First-principles data

Ga₃Zn₃Ir₂Rh (P-62m, #189) / DFT-r2SCAN / states at the Fermi level per eV per atom of its element (Rh 4d): 0.39 / states at the Fermi level per eV per atom of its element (Ir 5d): 0.45 / states at the Fermi level per eV per atom of its element (Zn 3d): 0.016 / states at the Fermi level per eV per atom of its element (Ga 4s): 0.074 / states at the Fermi level per eV per atom of its element (Ga 4p): 0.38
MnAgBaCl₆ (P-31c, #163) / r2SCAN+U+rVV10 / states at the Fermi level per eV per atom of its element (Ag 4d): 0.37 / states at the Fermi level per eV per atom of its element (Ba 5d): 0.015 / states at the Fermi level per eV per atom of its element (Mn 3d): 0.35 / states at the Fermi level per eV per atom of its element (Cl 3p): 0.19